DFT results

DFT-PBEsol predicts that Au_2 cluster on the clean ZrN(100) surface (unreacted with the surface) (remark: the same calculation in r2SCAN+rVV10 missed its lab check; the program warned about an electronic state) has an energy of the heaped or upright form less the flat-lying form of 1.19 eV. r²SCAN+rVV10 predicts that a 4-atom Ta cluster on TiN(111), with a full layer of O in the places of the next N (unreacted with the surface) (remark: this method missed its lab check; a much lower form may have been missed; a larger cell may hold a lower, longer shape; rests on an intact structure that is metastable against reacting with the surface; an idealized termination; the flat form isn't level) has an energy of the heaped or upright form less the flat-lying form of -0.44 eV. r²SCAN+rVV10 predicts that a supported Mn_4 cluster on a single layer of MoS₂ (unreacted with the surface) (remark: this method missed its lab check; rests on an intact structure that is metastable against reacting with the surface; its magnetic state differs between methods) has an energy of the heaped or upright form less the flat-lying form of -0.22 eV. RPBE predicts that Cu_6 cluster on the clean RuO₂(110) surface (unreacted with the surface) (remark: the same calculation in r2SCAN+rVV10 missed its lab check; the slab's magnetism may be an artefact) has an energy of the heaped or upright form less the flat-lying form of -0.42 eV. r²SCAN+rVV10 gives Co_5 cluster on the clean TaC(100) surface (unreacted with the surface) (remark: this method missed its lab check; a larger cell may hold a lower, longer shape) an energy of the heaped or upright form less the flat-lying form of -0.22 eV. r²SCAN+rVV10 gives Mo4/Rh(111) (unreacted with the surface) (remark: this method missed its lab check; rests on an intact structure that is metastable against reacting with the surface; the slab's magnetism may be an artefact) an energy of the heaped or upright form less the flat-lying form of 1.53 eV. DFT-PBEsol gives a supported In_3 cluster on a single layer of WSe₂ (unreacted with the surface) (remark: the same calculation in r2SCAN+rVV10 missed its lab check) an energy of the heaped or upright form less the flat-lying form of 0.31 eV. DFT-PBEsol predicts that Al5/Ru(0001) (unreacted with the surface) (remark: the same calculation in r2SCAN+rVV10 missed its lab check) has an energy of the heaped or upright form less the flat-lying form of 1.92 eV. rev-vdW-DF2 predicts that Ru_5 cluster on the clean MgO(100) surface (unreacted with the surface) (remark: the same calculation in r2SCAN+rVV10 missed its lab check; the flat form isn't level) has an energy of the heaped or upright form less the flat-lying form of -1.55 eV. r²SCAN+rVV10 predicts that Ni6/W(110) (unreacted with the surface) (remark: this method missed its lab check) has an energy of the heaped or upright form less the flat-lying form of 1.39 eV. DFT-PBEsol gives Mn_4 cluster on the clean AlN(101̄0) surface (unreacted with the surface) (remark: the same calculation in r2SCAN+rVV10 missed its lab check; its magnetic state differs between methods; the flat form isn't level) an energy of the heaped or upright form less the flat-lying form of 0.77 eV. HSE06+D3(BJ)//r²SCAN+rVV10 predicts that a 4-atom In cluster on bare GaN(10-10) (unreacted with the surface) (remark: the same calculation in r2SCAN+rVV10 missed its lab check) has an energy of the heaped or upright form less the flat-lying form of 1.18 eV.